Relaxed structures from a DFT study of RuCl4 adsorbed on Ru(0001) precovered with 4.9 C2H5 per nm²

They can include metastable forms and reference structures, such as a clean host or a free molecule. Learned potentials proposed many of the starting structures, and made any amorphous part.

A slab (C10Cl4H25Ru65), relaxed in rev-vdW-DF2 with the first 32 atoms held:
104
Lattice="10.8425 0 0 -5.4212 9.3898 0 0 0 25" pbc="T T F"
Ru 0 1.565 6
Ru 2.711 1.565 6
Ru 5.421 1.565 6
Ru 8.132 1.565 6
Ru -1.355 3.912 6
Ru 1.355 3.912 6
Ru 4.066 3.912 6
Ru 6.777 3.912 6
Ru -2.711 6.26 6
Ru 0 6.26 6
Ru 2.711 6.26 6
Ru 5.421 6.26 6
Ru -4.066 8.607 6
Ru -1.355 8.607 6
Ru 1.355 8.607 6
Ru 4.066 8.607 6
Ru 1.355 0.783 8.138
Ru 4.066 0.783 8.138
Ru 6.777 0.783 8.138
Ru 9.487 0.783 8.138
Ru 0 3.13 8.138
Ru 2.711 3.13 8.138
Ru 5.421 3.13 8.138
Ru 8.132 3.13 8.138
Ru -1.355 5.477 8.138
Ru 1.355 5.477 8.138
Ru 4.066 5.477 8.138
Ru 6.777 5.477 8.138
Ru -2.711 7.825 8.138
Ru 0 7.825 8.138
Ru 2.711 7.825 8.138
Ru 5.421 7.825 8.138
Ru -1.328 3.905 10.25
Ru -2.711 6.274 10.235
Ru 2.718 6.255 10.245
Ru 1.36 8.61 10.249
Ru 4.069 8.603 10.248
Ru 0.005 1.592 10.297
Ru 2.716 1.568 10.27
Ru 5.425 1.578 10.288
Ru 8.142 1.564 10.274
Ru 1.349 3.894 10.261
Ru 4.082 3.895 10.292
Ru 6.757 3.894 10.283
Ru -0.007 6.251 10.268
Ru 5.426 6.251 10.279
Ru -4.036 8.581 10.294
Ru -1.366 8.602 10.26
Ru 1.361 0.792 12.29
Ru 4.042 0.756 12.318
Ru 6.783 0.786 12.343
Ru 9.498 0.756 12.306
Ru 2.661 3.125 12.329
Ru 8.193 3.146 12.292
Ru -1.346 5.486 12.283
Ru 1.32 5.495 12.301
Ru 4.054 5.475 12.343
Ru 6.812 5.514 12.297
Ru 0 7.793 12.308
Ru 2.708 7.82 12.285
Ru 5.409 7.833 12.315
Ru 5.439 3.145 12.437
Ru -2.708 7.846 12.575
Ru 0.004 3.108 12.66
H 7.384 5.332 14.05
H 3.619 0.849 14.108
H 8.303 3.045 14.118
H 2.557 3.311 14.174
C -3.125 6.441 14.212
C -1.396 3.055 14.331
C -2.24 9.155 14.252
C 1.405 3.205 14.351
H -2.053 6.252 14.444
H 2.128 0.023 14.493
Cl 0.707 6.742 14.474
Cl 4.839 8.964 14.494
C 5.714 3.364 14.611
Ru 2.752 7.868 14.649
Cl 7.076 0.542 14.744
H 9.548 2.023 14.699
H 1.192 4.229 14.686
Cl 3.743 5.763 14.733
H 6.706 2.94 14.798
H 5.8 4.443 14.771
H -0.932 4.995 15.319
H 5.918 6.524 15.432
C -1.313 3.994 15.546
C -3.864 6.779 15.514
C -1.524 8.736 15.545
H -0.459 8.982 15.493
H 2.146 1.539 15.586
H 4.667 1.714 15.594
C 1.348 2.285 15.585
H 3.782 3.26 15.644
H 0.399 1.744 15.683
C 4.776 2.8 15.665
H -1.601 7.668 15.766
H -3.803 7.836 15.79
H -2.305 4.109 16.014
H -0.651 3.568 16.311
H -3.445 6.193 16.352
H -1.949 9.277 16.409
H 1.486 2.886 16.499
H 5.193 3.009 16.669

A slab (C10Cl4H25Ru65), relaxed in rev-vdW-DF2 with the first 32 atoms held:
104
Lattice="10.8425 0 0 -5.4212 9.3898 0 0 0 25" pbc="T T F"
Ru 0 1.565 6
Ru 2.711 1.565 6
Ru 5.421 1.565 6
Ru 8.132 1.565 6
Ru -1.355 3.912 6
Ru 1.355 3.912 6
Ru 4.066 3.912 6
Ru 6.777 3.912 6
Ru -2.711 6.26 6
Ru 0 6.26 6
Ru 2.711 6.26 6
Ru 5.421 6.26 6
Ru -4.066 8.607 6
Ru -1.355 8.607 6
Ru 1.355 8.607 6
Ru 4.066 8.607 6
Ru 1.355 0.783 8.138
Ru 4.066 0.783 8.138
Ru 6.777 0.783 8.138
Ru 9.487 0.783 8.138
Ru 0 3.13 8.138
Ru 2.711 3.13 8.138
Ru 5.421 3.13 8.138
Ru 8.132 3.13 8.138
Ru -1.355 5.477 8.138
Ru 1.355 5.477 8.138
Ru 4.066 5.477 8.138
Ru 6.777 5.477 8.138
Ru -2.711 7.825 8.138
Ru 0 7.825 8.138
Ru 2.711 7.825 8.138
Ru 5.421 7.825 8.138
Ru 1.376 3.903 10.241
Ru -2.709 6.25 10.233
Ru 0.002 1.574 10.262
Ru 2.721 1.6 10.275
Ru 5.426 1.568 10.278
Ru 8.134 1.563 10.267
Ru -1.367 3.896 10.266
Ru 4.058 3.896 10.271
Ru 6.792 3.902 10.299
Ru 2.707 6.25 10.252
Ru 0.017 6.277 10.273
Ru 5.449 6.257 10.263
Ru -4.055 8.586 10.26
Ru -1.351 8.589 10.269
Ru 1.369 8.606 10.27
Ru 4.059 8.61 10.275
Ru 1.379 0.762 12.282
Ru 4.055 0.76 12.298
Ru 9.523 0.807 12.342
Ru 0.048 3.143 12.295
Ru 5.351 3.134 12.34
Ru -1.355 5.478 12.285
Ru 1.38 5.483 12.308
Ru 4.07 5.526 12.295
Ru 5.416 7.817 12.304
Ru -2.723 7.893 12.345
Ru 6.799 0.856 12.374
Ru 8.185 3.227 12.411
Ru 6.728 5.52 12.421
Ru -0.007 7.804 12.356
Ru 2.72 7.826 12.391
Ru 2.698 3.115 12.636
H 0.086 3.052 14.107
H -1.396 5.228 14.142
H 4.329 5.99 14.136
C 5.472 6.186 14.118
C -2.784 9.152 14.076
H 3.61 0.357 14.191
H 1.835 0.586 14.157
H 5.143 3.302 14.199
C -2.298 4.477 14.178
C 1.235 3.269 14.25
H 7.699 5.168 14.35
H 5.446 7.317 14.267
C 3.995 3.244 14.378
H 1.447 5.49 14.431
Ru 2.341 8.648 14.602
Cl 9.846 0.409 14.721
Cl 6.735 1.344 14.686
H 3.789 4.278 14.68
Cl 0.165 7.74 14.755
H 1.424 2.404 14.903
C 1.302 4.563 15.044
C -2.956 8.43 15.422
H 4.271 1.378 15.549
H -1.303 2.988 15.488
C -2.061 3.782 15.525
H 5.987 4.556 15.503
C 5.891 5.649 15.502
H -2.389 7.491 15.461
H 0.392 4.753 15.633
H -4.02 8.22 15.592
C 3.905 2.404 15.656
H 2.151 4.577 15.74
H 6.853 6.067 15.82
H 7.854 3.309 15.868
H 2.88 2.367 16.051
H -1.763 4.518 16.293
H 5.142 5.934 16.256
Cl 3.009 7.286 16.325
H -2.609 9.063 16.256
H 4.523 2.873 16.444

A slab (C10Cl4H25Ru65), relaxed in rev-vdW-DF2 with the first 32 atoms held:
104
Lattice="10.8425 0 0 -5.4212 9.3898 0 0 0 25" pbc="T T F"
Ru 0 1.565 6
Ru 2.711 1.565 6
Ru 5.421 1.565 6
Ru 8.132 1.565 6
Ru -1.355 3.912 6
Ru 1.355 3.912 6
Ru 4.066 3.912 6
Ru 6.777 3.912 6
Ru -2.711 6.26 6
Ru 0 6.26 6
Ru 2.711 6.26 6
Ru 5.421 6.26 6
Ru -4.066 8.607 6
Ru -1.355 8.607 6
Ru 1.355 8.607 6
Ru 4.066 8.607 6
Ru 1.355 0.783 8.138
Ru 4.066 0.783 8.138
Ru 6.777 0.783 8.138
Ru 9.487 0.783 8.138
Ru 0 3.13 8.138
Ru 2.711 3.13 8.138
Ru 5.421 3.13 8.138
Ru 8.132 3.13 8.138
Ru -1.355 5.477 8.138
Ru 1.355 5.477 8.138
Ru 4.066 5.477 8.138
Ru 6.777 5.477 8.138
Ru -2.711 7.825 8.138
Ru 0 7.825 8.138
Ru 2.711 7.825 8.138
Ru 5.421 7.825 8.138
Ru 2.699 1.541 10.249
Ru -1.359 3.905 10.246
Ru 4.072 3.926 10.248
Ru -2.702 6.255 10.247
Ru 0 1.536 10.277
Ru 5.446 1.556 10.281
Ru 8.125 1.551 10.268
Ru 1.373 3.914 10.268
Ru 6.774 3.913 10.281
Ru 2.728 6.245 10.26
Ru 5.402 6.232 10.298
Ru 0.011 6.258 10.254
Ru -4.059 8.63 10.29
Ru -1.347 8.607 10.275
Ru 1.361 8.622 10.28
Ru 4.07 8.612 10.264
Ru 9.542 0.749 12.349
Ru 4.062 0.771 12.302
Ru 2.711 3.114 12.278
Ru 8.138 3.13 12.339
Ru 0.029 3.162 12.289
Ru 5.408 3.18 12.318
Ru 1.365 5.435 12.323
Ru -1.346 5.476 12.291
Ru 6.8 5.495 12.315
Ru -2.709 7.81 12.31
Ru 0.003 7.822 12.34
Ru 2.738 7.791 12.299
Ru 5.426 7.838 12.29
Ru 6.796 0.771 12.421
Ru 1.381 0.798 12.551
Ru 4.083 5.487 12.606
H 3.968 1.104 14.095
C 2.816 1.359 14.122
H 3.168 7.894 14.076
H 2.816 2.494 14.197
H 5.126 3.199 14.178
C 3.573 6.811 14.25
C -0.432 0.837 14.319
H 0.673 1.092 14.301
C 4.658 4.255 14.335
H -0.835 1.838 14.548
Cl 0.58 4.308 14.506
Cl -3.429 6.822 14.484
H 4.615 7.076 14.516
C 7.05 0.622 14.595
H 3.628 3.986 14.617
Ru -1.439 5.544 14.649
H 8.029 1.074 14.747
Cl 8.309 3.479 14.725
Cl -0.321 7.59 14.73
H 1.738 8.936 14.768
H 1.75 6.628 15.423
C 2.818 6.416 15.524
H 5.129 0.659 15.631
C 2.519 0.943 15.577
H 5.955 2.242 15.595
H 6.442 4.587 15.564
C 5.361 4.731 15.613
H 5.472 8.472 15.574
C 4.824 9.359 15.568
C 6.102 1.159 15.653
H 3.785 9.039 15.714
H -3.024 9.245 15.667
H 2.92 5.358 15.786
H 5.181 5.785 15.843
H 1.612 1.437 15.948
H 3.343 1.251 16.24
H 3.192 7.001 16.383
H 10.51 0.561 16.461
H 4.99 4.147 16.474
H 6.532 0.957 16.655

A slab (C10H25Ru64), relaxed in rev-vdW-DF2 with the first 32 atoms held:
99
Lattice="10.8425 0 0 -5.4212 9.3898 0 0 0 25" pbc="T T F"
Ru 0 1.565 6
Ru 2.711 1.565 6
Ru 5.421 1.565 6
Ru 8.132 1.565 6
Ru -1.355 3.912 6
Ru 1.355 3.912 6
Ru 4.066 3.912 6
Ru 6.777 3.912 6
Ru -2.711 6.26 6
Ru 0 6.26 6
Ru 2.711 6.26 6
Ru 5.421 6.26 6
Ru -4.066 8.607 6
Ru -1.355 8.607 6
Ru 1.355 8.607 6
Ru 4.066 8.607 6
Ru 1.355 0.783 8.138
Ru 4.066 0.783 8.138
Ru 6.777 0.783 8.138
Ru 9.487 0.783 8.138
Ru 0 3.13 8.138
Ru 2.711 3.13 8.138
Ru 5.421 3.13 8.138
Ru 8.132 3.13 8.138
Ru -1.355 5.477 8.138
Ru 1.355 5.477 8.138
Ru 4.066 5.477 8.138
Ru 6.777 5.477 8.138
Ru -2.711 7.825 8.138
Ru 0 7.825 8.138
Ru 2.711 7.825 8.138
Ru 5.421 7.825 8.138
Ru 8.128 1.557 10.239
Ru 1.382 3.906 10.248
Ru 5.447 6.256 10.248
Ru 0.002 1.564 10.258
Ru 2.716 1.592 10.275
Ru 5.423 1.564 10.28
Ru -1.354 3.893 10.275
Ru 4.059 3.903 10.272
Ru 6.797 3.909 10.289
Ru -2.713 6.242 10.254
Ru 2.705 6.243 10.264
Ru 0.008 6.263 10.284
Ru -4.05 8.595 10.272
Ru -1.356 8.588 10.262
Ru 1.362 8.61 10.271
Ru 4.072 8.622 10.259
Ru 4.064 0.726 12.332
Ru 1.33 0.774 12.288
Ru 6.802 0.788 12.316
Ru 9.461 0.799 12.312
Ru 0.063 3.121 12.327
Ru 5.382 3.117 12.349
Ru -1.343 5.444 12.326
Ru 1.37 5.511 12.322
Ru 4.061 5.528 12.309
Ru 0.056 7.836 12.321
Ru 2.688 7.864 12.304
Ru 5.427 7.874 12.324
Ru 8.159 3.177 12.383
Ru 6.713 5.537 12.419
Ru -2.665 7.859 12.36
Ru 2.726 3.114 12.654
H 4.355 6.042 14.132
C 5.466 6.388 14.059
H 5.299 7.562 14.133
H 3.621 0.39 14.221
H 0.16 2.956 14.158
H 5.344 3.453 14.162
C -2.415 4.263 14.219
C 1.301 3.182 14.311
C 4.202 3.221 14.338
H -1.506 4.969 14.274
C -2.222 8.715 14.267
H 7.579 4.933 14.439
H 3.887 4.204 14.712
H 1.206 5.366 14.675
H -0.283 7.799 14.764
H -3.2 8.907 14.753
H 1.536 2.271 14.892
C 1.32 4.408 15.23
C -1.289 7.95 15.208
H 4.931 1.405 15.332
H -1.467 2.581 15.298
C 8.556 3.304 15.415
H -1.685 6.951 15.443
C 4.271 2.261 15.532
H 7.631 2.716 15.517
C 5.948 6.142 15.503
H 5.991 5.068 15.735
H 6.949 6.57 15.66
H 3.284 1.873 15.827
H 2.26 4.477 15.796
H 0.495 4.374 15.965
H 5.262 6.612 16.23
H -1.136 8.492 16.161
H 4.682 2.789 16.413
H -2.129 3.861 16.358
